Calculated properties

[DD-PBE0 on HSE06 geometries] zinc-blende Si0.5Ge0.5, cobalt interstitial defect, an ordered alloy, charge 0, spin 3/2, about Td symmetry, nucleus: Ge with 4 Si at 2.40 to 2.41 Å, 4.86 Å from the atom with the most spin, mean of 4 alike (remark: the isotropic part lacks core polarization): isotropic ⁷³Ge hyperfine coupling a = -9.13 MHz, axial ⁷³Ge hyperfine coupling b (A∥ = a + 2b) = -0.16 MHz
[hybrid DFT (HSE06)] tetragonal GeO2, germanium-site manganese, charge -1, spin 2, about D2h symmetry, nucleus: Ge with 6 O at 1.87 to 1.93 Å, 3.41 Å from the atom with the most spin, mean of 4 alike (remark: the isotropic part lacks core polarization): isotropic ⁷³Ge hyperfine coupling a = -1.11 MHz, axial ⁷³Ge hyperfine coupling b (A∥ = a + 2b) = -0.09 MHz